Calculated properties

When Mg3Zn2O5 (R-3m) is calculated with LAK, the m_h* (harmonic average over directions) is 1.270 m₀. When ordered Hf0.5Zr0.5O2 (P-4m2, no. 115) (uniaxial strain ε = +1% along [110]) is calculated with vdW-DF2 (remark: doubtful), the m_h* (harmonic average over directions) is 1.562 m₀. When TiGeSi2O8 (Immm) is calculated with DFT (LDA), the m_h* (harmonic average over directions) is 1.466 m₀. We ran DFT (PBE) on β-sodium bisulfate (shear strain of +3.6% between the [100] and [010] directions) (remark: doubtful) and found that its m_h* (harmonic average over directions) is 8.384 m₀. When ZrTi2GeO8 (P2) is calculated with GLLB-SC (remark: doubtful), the m_h* (harmonic average over directions) is 4.081 m₀. We ran DFT (PBEsol) on Al3As4Ga5P4 (R3m, no. 160) (+1% biaxial strain parallel to (10-10)) and found that its m_h* (harmonic average over directions) is 0.193 m₀, its strain energy is 1.990 meV atom⁻¹ and its average of the two in-plane principal stresses (tension taken as positive) is 1.551 GPa. When Ag2NaNbS4 (I-42m, no. 121) is calculated with RPBE, the m_h* (harmonic average over directions) is 0.774 m₀. When ordered Hf0.75Zr0.25O2 (Pmm2, no. 25) (using the Hf3TiO8 cell parameters) is calculated with DFT (LDA), the m_h* (harmonic average over directions) is 1.162 m₀. We ran PBE+D3(BJ) on Janus SSeSn (P3m1, no. 156) (under biaxial strain of +1.5% in the (0001) plane, other dimensions fixed) and found that its m_h* (harmonic average over directions) is 0.540 m₀, its strain energy is 4.563 meV atom⁻¹ and its average of the two in-plane principal stresses (tension taken as positive) is 2.010 GPa. We ran DFT (LDA) on HfS8Sn2Zr (P3m1, no. 156) and found that its m_h* (harmonic average over directions) is 0.754 m₀. When thortveitite (Sc2Si2O7) (C2/m) (+3% biaxial strain in the (001) plane, other dimensions held) is calculated with DFT (PBEsol) (remark: doubtful: the differences between the cells may be largely numerical noise or rounding), the m_h* (harmonic average over directions) is 2.086 m₀. We ran AM05 on KLaTi2O6 (P4/mmm) (-1.6% biaxial strain in the (001) plane) (remark: doubtful) and found that its m_h* (harmonic average over directions) is 1.157 m₀. We ran PBE+D3(BJ) on MoS2Se2W (P3m1, no. 156) (+0.75% biaxial strain parallel to (0001)) and found that its m_h* (harmonic average over directions) is 0.765 m₀, its strain energy is 1.481 meV atom⁻¹ and its average of the two in-plane principal stresses (tension taken as positive) is 1.882 GPa. We ran TPSS on BN (F-43m) and found that its m_h* (harmonic average over directions) is 0.519 m₀. When ordered Zr0.5Ti0.5O2 (P-4m2, no. 115) (at a pressure of 5 GPa) is calculated with DFT (PBEsol) (remark: doubtful), the m_h* (harmonic average over directions) is 1.504 m₀. When PZT 50/50 (P4mm, no. 99) (-3% biaxial strain parallel to (001)) is calculated with AM05, the m_h* (harmonic average over directions) is 0.500 m₀.